Within scalar-relativistic CCSD(T), an isolated Ar⁰–V⁰ atom pair (vs. E_cm, classical scattering on the repulsive part of V(r), lowest state found) (remark: not checked against measurements) is found to have an elastic momentum-transfer cross section Q_m at 100 eV of 3.38 Å², an elastic momentum-transfer cross section Q_m at 300 eV of 1.92 Å², an elastic momentum-transfer cross section Q_m at 1000 eV of 0.944 Å² and an elastic momentum-transfer cross section Q_m at 3000 eV of 0.429 Å².

Within scalar-relativistic ωB97M-V, an isolated H⁰–Ne⁰ atom pair (vs. E_cm, classical scattering on the repulsive part of V(r), lowest state found) (remark: not checked against measurements) is found to have an elastic momentum-transfer cross section Q_m at 100 eV of 0.406 Å², an elastic momentum-transfer cross section Q_m at 300 eV of 0.170 Å² and an elastic momentum-transfer cross section Q_m at 1000 eV of 0.0476 Å².

Within scalar-relativistic ωB97M-V, an isolated Xe⁰–Os⁰ atom pair (vs. E_cm, classical scattering on the repulsive part of V(r), lowest state found) (remark: not checked against measurements) is found to have an elastic momentum-transfer cross section Q_m at 100 eV of 5.85 Å², an elastic momentum-transfer cross section Q_m at 300 eV of 3.83 Å², an elastic momentum-transfer cross section Q_m at 1000 eV of 2.21 Å² and an elastic momentum-transfer cross section Q_m at 3000 eV of 1.24 Å².

Within scalar-relativistic LDA, an isolated Ca⁰–Zr⁰ atom pair (vs. E_cm, classical scattering on the repulsive part of V(r), lowest state found) (remark: not checked against measurements) is found to have an elastic momentum-transfer cross section Q_m at 100 eV of 4.10 Å², an elastic momentum-transfer cross section Q_m at 300 eV of 2.49 Å², an elastic momentum-transfer cross section Q_m at 1000 eV of 1.28 Å² and an elastic momentum-transfer cross section Q_m at 3000 eV of 0.618 Å².